PBEsol on HSE06 geometries gives the Y_Hf–Y_Hf complex in ferroelectric orthorhombic HfO2 (charge -1, spin 1/2, about C1 symmetry, nucleus: Y with 7 O at 2.19 to 2.33 Å, part of the defect, 3.86 Å from the atom with the most spin) (remark: this charge is never the stable one; the electron may be partly the host's own; the isotropic part lacks core polarization) a ⁸⁹Y isotropic hyperfine coupling constant of 0.83 MHz and an axial component b of the ⁸⁹Y hyperfine tensor (where A∥ = a + 2b) of -0.03 MHz.
DD-PBE0 on HSE06 geometries predicts that the F_O–Ca_Y complex in cubic Y2O3 (charge +1, spin 1/2, on the Y site with 6 O at a mean 2.28 Å, about C1 symmetry, nucleus: Y with 6 O at 2.22 to 2.31 Å, 2.31 Å from the atom with the most spin) (remark: the isotropic part lacks core polarization) has a ⁸⁹Y isotropic hyperfine coupling constant of 7.40 MHz and an axial component b of the ⁸⁹Y hyperfine tensor (where A∥ = a + 2b) of -0.24 MHz.
PBEsol on HSE06 geometries predicts that Hf on Al's site next to Y on Al's site in alpha-Al2O3 (space group R-3c) (charge 0, spin 1/2, about C3 symmetry, nucleus: Y with 6 O at 2.09 to 2.28 Å, part of the defect, 2.82 Å from the atom with the most spin) (remark: hardly checked against measurements for such a metal; the orbital term is left out, and may be large; the isotropic part lacks core polarization) has a ⁸⁹Y isotropic hyperfine coupling constant of -20.5 MHz and an axial component b of the ⁸⁹Y hyperfine tensor (where A∥ = a + 2b) of -1.70 MHz.